The reaction Si2H6(g) → SiH3* + SiH3* (dissociative adsorption; SiH3 goes to the Sb atom and SiH3 to the Ga atom) at two bonded surface atoms (bare Ga and bare Sb) on unpassivated clean GaSb(110) surface (1.58 nm² cell) was studied in r2SCAN+rVV10, where its Bader charge of the reacting Sb atom at the transition state equals -0.35 e and its Bader charge of the reacting Ga atom at the transition state equals 0.47 e.